Ba2PdGeSi2 (Pmm2), (111) surface by RPBE => RPBE E$_{ads}$(H$_2$O, molecular) -0.53 eV
Ca$_4$La$_2$Ga$_5$Hf$_2$Si$_4$BO$_{28}$ (100) (C2, monoclinic), against: SiC by DFT-r2SCAN => VBM depth below vacuum (semi-local functional) 7.17 eV, electron affinity (semilocal DFT) 2.35 eV